LiY2Ag in P4/mmm by DFT-PBEsol => formation energy -0.11 eV per atom
Ni3Zn in P4/mmm by DFT-r2SCAN => average volume per atom 11.1 A^3/atom
B19 VPt in Pmma, -1.6% [010] uniaxial strain by DFT-r2SCAN => density of states N(E) averaged over approximately E_F ± 0.2 eV 0.958 states/eV per atom, average Fermi velocity 3.319 10⁵ m/s, E_strain 6.081 meV/atom, uniaxial stress σ (positive in tension) -8.646 GPa
Mg2BeS3 in Cc, +4.5% shear, axes [010] and [001] by r²SCAN+D3(BJ) => E_strain 4.563 meV/atom, shearing stress 1.684 GPa
HfNbC2 in Pmmn by DFT-r2SCAN => formation energy -0.93 eV per atom
LaV2CoIr in Cmcm by r²SCAN+rVV10 => formation energy -0.25 eV per atom
Cd4ZnGa in P4/mmm by WC => density of states N(E) averaged over approximately E_F ± 0.2 eV 0.326 states/eV per atom
BaAg2Si2 in I4/mmm by DFT-r2SCAN => average volume per atom 21.8 A^3/atom
fluorite-type CoSi2, -1% [111] uniaxial strain by DFT-r2SCAN => resistivity ρ at 300 K 8.9 μΩ·cm [expt.: unstrained CoSi2 (Fm-3m): resistivity 15 μΩ cm (single crystal, 298 K, high residual resistivity from defects)]
NbRu2In in Fm-3m, lattice parameters set to HfRu2In values by DFT-r2SCAN => density of states N(E) averaged over approximately E_F ± 0.2 eV 0.097 states/eV per atom
L21 MnCo2Al by PBEsol+DMFT => highest long-lived on-site d-electron moment in the paramagnetic (PM) phase 3.235 Bohr magnetons, largest equal-time local magnetic moment of any d shell 3.458 Bohr magnetons
Mo3Ag in P2/m by DFT-HSE06 => density of states N(E) averaged over approximately E_F ± 0.2 eV 0.463 states/eV per atom, average Fermi velocity 5.135 10⁵ m/s, arithmetic mean of the Voigt and Reuss shear moduli 74.51 GPa, Young's modulus E in the Hill approximation 198.4 GPa, ν (Hill average) 0.332, v_L (polycrystal) 5.351 km s⁻¹
BeCd3Se2Te2 in Cmm2 by DFT-PBEsol (remark: doubtful) => total (electronic + ionic) dielectric constant 11.3
W2B in I4/mcm by DFT-r2SCAN => density of states N(E) averaged over approximately E_F ± 0.4 eV 0.506 states/eV per atom
ZrPtZn2 in Cmcm by MACE-MPA-0 (machine-learned potential) (remark: doubtful: it relaxed to a cell whose proportions differ from the given one's by over 8%) => bulk modulus B_0 116 GPa
BaZnOPo in P6_3mc by DFT-PBEsol => formation energy -1.53 eV per atom
NbPd4 in I4/m, (001) in-plane biaxial strain of -0.5% by DFT-HSE06 (remark: without LO-TO splitting) => highest-frequency Γ mode without LO–TO splitting 205 cm-1
BaZrS3 in R-3c by DFT-PBEsol => directionally averaged hole effective mass (harmonic mean) 0.305 m0
NbWMo2Si8 in P4/mmm by PET-OMat-S (machine-learned potential) => formation energy -0.44 eV per atom
Ti2HgI2Br2 in C2/m by DFT-PBEsol (remark: doubtful: the gap is so narrow that the bands may be inverted) => directionally averaged hole effective mass (harmonic mean) 1.251 m0
Cd5MgS4Te2 in Pmm2 by PET-OMAD-S (machine-learned potential) => formation energy -0.62 eV per atom
ZrCuGe in P4/nmm by DFT-r2SCAN => density of states N(E) averaged over approximately E_F ± 0.2 eV 0.370 states/eV per atom, free-carrier plasma energy averaged over all directions 4.600 eV, ħω_p,ab 4.732 eV, bare c-axis plasma frequency ω_p,c 4.324 eV, bulk resistivity × MFP, directional mean 14.50 10⁻¹⁶ Ω m², product of resistivity and electron mean free path in the ab plane 14.42 10⁻¹⁶ Ω m²
V2TiMoSi4 in Pm by DFT-r2SCAN => theoretical VBM–CBM gap 0.00 eV
HfRh2Cu in P4/mmm by vdW-DF3-opt1 => formation energy -0.69 eV per atom
Ba2TiPtO6 in Fm-3m by DFT (LDA) => ν (Hill average) 0.273, v_L (polycrystal) 6.410 km s⁻¹, transverse elastic wave velocity in the polycrystal 3.580 km s⁻¹, Debye temperature from elastic constants 514.0 K
RuCuBi2O6 in R3, at 6 GPa by optPBE-vdW (remark: not the ground state) => density of states N(E) averaged over approximately E_F ± 0.2 eV 0.405 states/eV per atom, spin polarization ratio near the Fermi energy 0.87 %, maximum atom-resolved spin moment 1.428 Bohr magnetons
MgRuZn in Imma by DFT-r2SCAN => density 6.732 g/cm^3, nearest-neighbor distance averaged over all atoms 2.664 Å, cell length a 5.039 Å, b-axis lattice constant 5.051 Å, lattice constant c 7.395 Å, mean distance between the ruthenium site and the 12 closest atoms 2.771 Å
HfIr in Pmma by DFT (LDA) => theoretical VBM–CBM gap 0.00 eV
ordered Rb0.5Cs0.25K0.25AgS in C2/m, (100) in-plane biaxial strain of +1% by CHGNet 0.3.0 (machine-learned potential) (remark: without LO-TO splitting) => highest-frequency Γ mode without LO–TO splitting 190 cm-1
full-Heusler MnCo2Ge, at a pressure of 5 GPa by MS2 => magnetization M 1.25 μ_B/atom [expt.: MnCo2Ge (Fm-3m) at ambient pressure: saturation moment per atom 1.28 μB]
CaZrO3 in R-3 by MS-PBEl => conduction-band effective mass 2.01 m0
paramontroseite VO2, +2.4% biaxial (010) strain at constant perpendicular cell length by HSE12s => maximum atom-resolved spin moment 0.892 Bohr magnetons, E_strain 13.10 meV/atom, avg. in-plane stress (+ = tension) 7.971 GPa